First-principles data

tetragonal rutile SnO2, N-for-O substitution neighboring a Zn-for-Sn substitution, charge 0, spin 1/2, about C1 symmetry, nucleus: Zn with 5 O at 1.92 to 2.22 Å, part of the defect, 2.46 Å from the atom with the most spin
functional: DD-PBE0 on HSE06 geometries
⁶⁷Zn quadrupolar coupling constant CQ: 16.9 MHz
local spin population from Voronoi analysis: 0.013 electrons